First-principles data

Ga₂In₂GeO₈ (C2/m, No. 12) (biaxially strained by -3% in the (001) plane) was studied in r2SCAN, where its longest distance from Ga to its first shell of neighbours equals 1.871 Å and its strain normal to the (001) plane equals 2.568 %.
Within PBEsol, RhCo₆Pt intermetallic (P6̄m2, No. 187) is found to have a net moment of 1.40 μB/atom.
AlGa₂NiRh₂Ti₃ (Amm2, No. 38) was studied in SevenNet-0 (machine-learned potential), where its lowest optical phonon at the zone centre (negative if imaginary) equals 75.41 cm⁻¹.
Within r2SCAN, Ga₄Cu₂AsPSe₄ (C222, No. 21) is found to have an energy of formation of -0.54 eV/atom.
Within r2SCAN, Au₂CuSn intermetallic (Fm3̄m, No. 225) is found to have a volume of 17.7 Å³/atom.
the nickel gallium phosphide Ni₅GaP (P4/mmm, No. 123) (biaxially strained by +2% in the (100) plane) was studied in HSE06, where its calculated band gap equals 0.00 eV.
Within SevenNet-l3i5 (machine-learned potential), TaTiPt10 (C2/m) is found to have a bulk modulus of 237 GPa.
Measurements on HgS (F-43m) find a formation enthalpy of -53.6 kJ/mol (metacinnabar, 298 K). β-HgS was studied in LDA, where its energy of formation equals -0.26 eV/atom.
Nb₂ZrTi₃GeSi₂ (Amm2, No. 38) was studied in PBEsol, where its energy of formation equals -0.75 eV/atom.
the tantalum niobium carbide Ta₂Nb₂C₅ (Cm, No. 8) (biaxially strained by +1.2% in the (001) plane) was studied in r2SCAN, where its lattice constant a equals 10.10 Å, its lattice constant b equals 4.434 Å, its lattice constant c equals 7.066 Å, its density equals 9.095 g/cm³, its mean distance to the nearest neighbour equals 2.154 Å and its shortest distance from C to its first shell of neighbours equals 2.137 Å.
Within RPA@r²SCAN, CuInHf2O6 (R3) is found to have an energy of formation of -2.68 eV/atom.
the barium chromium niobium oxide Ba₂CrNbO₆ (Fm3̄m, No. 225) (uniaxial strain ∥ [111]: +1.6%) was studied in DD-r²SCANH (remark: not the ground state), where its calculated band gap equals 3.46 eV.
Within r2SCAN, HfMg₂GeO₆ (R3, No. 146) (23% unlike-species pairs, R3 ordering) is found to have a volume of 10.5 Å³/atom.
the calcium gallium silicide Ca₃Ga₄Si₂ (C2/m, No. 12) was studied in PET-OMat-S (machine-learned potential), where its energy of formation equals -0.46 eV/atom.
the thallium nickel aluminum fluoride TlNiAlF₆ (P312, No. 149) was studied in HSE06 (remark: doubtful: it includes the strain energy of another functional's geometry), where its energy of formation equals -2.92 eV/atom.
Ba₄AgAu₂Bi intermetallic (R3m, No. 160) (50% unlike-species pairs, R3m ordering) was studied in r²SCAN+SOC, where its density of states within about 0.4 eV of the Fermi level equals 0.570 states/eV per atom.
Sr2Ga2Bi (Cmmm) (+2% biaxial strain in the (001) plane) was studied in MS0, where its density of states within about 0.2 eV of the Fermi level equals 0.554 states/eV per atom.
Within SCAN+rVV10, MnGaO3 (P63/mmc) is found to have a net moment of 0.80 μB/atom.
Within r²SCANh, ZnHg₃STe₃ (R3m, No. 160) is found to have a calculated smallest direct gap of 0.536 eV.
Within PBEsol, CoCrF6 (R-3) is found to have an energy of formation of -2.22 eV/atom.
Within r2SCAN, VRhCoPd intermetallic (Pmmm, No. 47) (remark: doubtful: it includes the strain energy of another functional's geometry) is found to have an energy of formation of -0.21 eV/atom.
V₅W₃Pd₄ intermetallic (I4mm, No. 107) (33% unlike-species pairs, I4mm ordering) was studied in optB88-vdW (remark: doubtful: it includes the strain energy of another functional's geometry), where its energy of formation equals -0.08 eV/atom.
TiIr5 (F-43m) (on the lattice of TiCo5) was studied in r2SCAN, where its bulk modulus equals 895 GPa.
the zirconium tin telluride ZrSnTe₄ (Cmc2₁, No. 36) was studied in r²SCAN+D3(BJ), where its hole mass (harmonic mean over directions) equals 0.421 m_e.
the niobium silver germanide NbAgGe₂ (P4/nmm, No. 129) was studied in PBEsol, where its density of states within about 0.2 eV of the Fermi level equals 0.334 states/eV per atom, its shear modulus (Hill average) equals 65.23 GPa, its Young's modulus (Hill average) equals 170.0 GPa, its elastic constant C11 equals 222.7 GPa, its elastic constant C12 equals 147.0 GPa and its elastic constant C13 equals 89.72 GPa.
CdSnO2 (Imma) was studied in HSEsol, where its calculated smallest direct gap equals 1.424 eV.
Within r²SCAN+D4, C₁₄H₈ClNO₂ (P2₁2₁2₁, No. 19) (3 GPa) is found to have a calculated smallest direct gap of 1.877 eV.
Within N12, C₆H₆I₂N₂O (P1̄, No. 2) (remark: doubtful) is found to have a mean electron mass of 3.30 m_e.
Hf₂PtNi₃Al₂ intermetallic (P3m1, No. 156) was studied in MACE-MPA-0 (machine-learned potential) (remark: without LO-TO splitting), where its top optical phonon equals 344 cm-1.
the rubidium zinc iodide RbZn₂I₅ (C2, No. 5) was studied in r2SCAN, where its mean electron mass equals 0.38 m_e.
Within PBEsol, CaIn5O8 (F-43m) (at 5 GPa) is found to have a volume of 13.8 Å³/atom.
ScAsTe (P4/nmm, No. 129) was studied in r²SCAN+SOC, where its calculated band gap equals 0.00 eV.